DFT results

GeSe2 (space group Ibam); r2SCAN+rVV10; pressure derivative of the highest mode frequency: 3.4 cm-1/GPa; mode Grüneisen parameter γ of the highest optical phonon: 0.12; lowest mode gamma of vibrations at 50 cm-1 or higher: -0.5; B0: 12 GPa
rhombohedral yttrium scandate (space group R-3, No. 148), negative charge carriers (e⁻); HSE06 + SOC; Seebeck coefficient at 900 K and a carrier concentration of 1e+18 cm⁻³: -838 μV K⁻¹; Seebeck coefficient at 900 K and a carrier concentration of 1e+19 cm⁻³: -640 μV K⁻¹; Seebeck coefficient at 900 K and a carrier concentration of 1e+20 cm⁻³: -442 μV K⁻¹; Seebeck coefficient at 900 K and a carrier concentration of 1e+21 cm⁻³: -248 μV K⁻¹
rhombohedral Al2Zn3Te6 (space group R3, No. 146), at 600 K; r2SCAN+rVV10; 50% thermal conductivity accumulation frequency at 100 nm grain size: 38 1/cm; 90% thermal conductivity accumulation frequency at 100 nm grain size: 75 1/cm
orthorhombic Gd2BaO4 (space group Pnma, No. 62); r2SCAN; ω_max: 565 1/cm; maximum ωLO(Γ): 564 1/cm; DOS-weighted average phonon frequency ωav: 250 1/cm; Debye temperature from the mean phonon frequency: 480 K; width of the widest forbidden frequency range between phonon bands: 38 1/cm; phonon zero-point energy EZP: 46.5 meV/atom
D023 titanium trialuminide; r2SCAN; relative increase in electrical resistivity with temperature at 300 K: 0.42 % per K; ρ(77 K): 0.70 micro-ohm cm; resistivity of a 8 nm nanowire along the most favorable of the three axes at 300 K: 28 micro-ohm cm; current-weighted carrier mean free path ℓ (300 K): 18 nm; Drude relaxation time at 300 K: 29 fs; κel at 300 K from the Wiedemann–Franz relation: 68 W/m·K
pyrochlore lutetium stannate; r2SCAN; avg. on-site spring constant k of Lu: 166 N/m; avg. on-site spring constant k of Sn: 473 N/m; avg. on-site spring constant k of O: 217 N/m
kesterite ZnAg2SiSe4, negative charge carriers (e⁻); r2SCAN + SOC; maximum PF/τ at 300 K: 1.5 ×10¹⁰ W/(m K² s); maximum PF/τ at 600 K: 4.0 ×10¹⁰ W/(m K² s); maximum PF/τ at 900 K: 7.2 ×10¹⁰ W/(m K² s)
trigonal Bi2BaO6 (space group P-31m, No. 162), hole transport; HSE06 + SOC; Seebeck coefficient at 900 K and a carrier concentration of 1e+18 cm⁻³: 906 μV K⁻¹; Seebeck coefficient at 900 K and a carrier concentration of 1e+19 cm⁻³: 707 μV K⁻¹; Seebeck coefficient at 900 K and a carrier concentration of 1e+20 cm⁻³: 509 μV K⁻¹; Seebeck coefficient at 900 K and a carrier concentration of 1e+21 cm⁻³: 311 μV K⁻¹